Simulation summary

Calculations on L10 FeNi (No. 123) (-0.75% strain applied along the [001] axis) with DFT (PBE) yield a mean lateral strain ε_lat of 0.248 %.
With PBE+D3(BJ), we obtain for MgO₄Sn₃ (No. 8) (+2.4% strain applied along the [001] axis) a mean lateral strain ε_lat of -0.354 %.
With PBE+D3(BJ), we obtain for HfS₃SeZr (No. 156) (-1% strain applied along the [0001] axis) a mean lateral strain ε_lat of 0.062 %.
Calculations on HfPtS2Se2 (P3m1) (+2% uniaxial strain along [1-100]) with r²SCAN+D3(BJ) yield a mean lateral strain ε_lat of -0.536 %.
Calculations on berlinite (AlPO4) (P3221) (-1.5% uniaxial strain along [11-20]) with DFT (PBEsol) yield a mean lateral strain ε_lat of 0.200 %.
Calculations on As₃Fe₂Mn₃Ru (No. 38) (+1.6% strain applied along the [100] axis) with DFT (PBE) yield a mean lateral strain ε_lat of -0.677 %.
Calculations on wurtzite BeTe (P63mc) (+0.75% uniaxial strain along [11-20]) with DFT (PBEsol) yield a mean lateral strain ε_lat of -0.150 %.
With DFT (PBEsol), we obtain for wurtzite SiGe (P63mc) (-0.75% uniaxial strain along [1-100]) a mean lateral strain ε_lat of 0.139 %.
Calculations on LaLiNi (No. 189) (-1.2% strain applied along the [0001] axis) with DFT (PBE) yield a mean lateral strain ε_lat of 0.500 %.
With DFT (PBEsol), we obtain for Mo₄W₃ (No. 160) (-0.75% strain applied along the [0001] axis) a mean lateral strain ε_lat of 0.255 %.
Calculations on nitratine (NaNO3) (R-3c) (+1% uniaxial strain along [11-20]) with DFT (r2SCAN) yield a mean lateral strain ε_lat of -0.361 %.
Calculations on LiBO2 (I-42d) (-0.5% uniaxial strain along [001]) with DFT (PBEsol) yield a mean lateral strain ε_lat of 0.174 %.
With DFT (PBE), we obtain for Ge₅Sn₃ (No. 156) (-1% strain applied along the [11̄00] axis) a mean lateral strain ε_lat of 0.227 %.
With DFT (PBEsol), we obtain for ZnMn₂O₄ (zinc manganese oxide) (No. 141) (-2.4% strain applied along the [001] axis) (remark: not the ground state) a mean lateral strain ε_lat of 0.703 %.
With DFT (PBEsol), we obtain for C₂GePb (No. 115) (-2% strain applied along the [110] axis) a mean lateral strain ε_lat of 0.622 %.
Calculations on CdZrO₃ (cadmium zirconate) (No. 161) (+1.5% strain applied along the [11̄00] axis) with DFT (PBEsol) yield a mean lateral strain ε_lat of -0.561 %.
Calculations on C₃Mo₂Ta (No. 187) (+0.8% strain applied along the [0001] axis) with DFT (PBE) yield a mean lateral strain ε_lat of -0.157 %.
With DFT (PBEsol), we obtain for AlI₃P₃Pt₄Tl (No. 156) (-4.5% strain applied along the [0001] axis) a mean lateral strain ε_lat of 1.343 %.
With DFT (PBEsol), we obtain for BaO₆SrZr₂ (No. 25) (-1.5% strain applied along the [001] axis) a mean lateral strain ε_lat of 0.321 %.
Calculations on Pb2MgSe2Te (P-3m1) (+2.4% uniaxial strain along [0001]) with DFT (PBEsol) yield a mean lateral strain ε_lat of -0.822 %.
Calculations on SnGe5N8 (R-3m) (-1% uniaxial strain along [1-100]) with DFT (PBE) yield a mean lateral strain ε_lat of 0.211 %.
With DFT (PBE), we obtain for CSiTaV (No. 160) (-1% strain applied along the [0001] axis) a mean lateral strain ε_lat of 0.376 %.
With DFT (LDA), we obtain for In₃O₆Sc (No. 146) (-2% strain applied along the [112̄0] axis) a mean lateral strain ε_lat of 0.763 %.
With DFT (PBEsol), we obtain for Na2LaNdO4 (I-4m2) (+3% uniaxial strain along [110]) a mean lateral strain ε_lat of -1.113 %.
Calculations on 6H-ZnS (P63mc) (-3% uniaxial strain along [0001]) with DFT (PBE) yield a mean lateral strain ε_lat of 0.729 %.
Calculations on Mo₂N (dimolybdenum nitride) (No. 166) (+1.5% strain applied along the [0001] axis) with DFT (PBEsol) yield a mean lateral strain ε_lat of -0.465 %.
With DFT (r2SCAN), we obtain for MgZn4S5 (R3m) (-2.4% uniaxial strain along [11-20]) a mean lateral strain ε_lat of 0.691 %.
With DFT (PBEsol), we obtain for SrLaGaO₄ (strontium lanthanum gallate) (No. 107) (-1% strain applied along the [110] axis) a mean lateral strain ε_lat of 0.278 %.
Calculations on alpha-tungstic oxide (No. 129) (+1% strain applied along the [110] axis) with DFT (PBEsol) yield a mean lateral strain ε_lat of -0.176 %.
Calculations on AlGa₂O₆Sc (No. 146) (+2.4% strain applied along the [0001] axis) with DFT (PBEsol) yield a mean lateral strain ε_lat of -0.515 %.
Calculations on CuPt-type AsGa₂Sb (+3% strain applied along the [0001] axis) with DFT (r2SCAN) yield a mean lateral strain ε_lat of -0.490 %.
Calculations on S₅SeSn₃ (No. 156) (+3% strain applied along the [0001] axis) with PBE+D3(BJ) yield a mean lateral strain ε_lat of -0.231 %.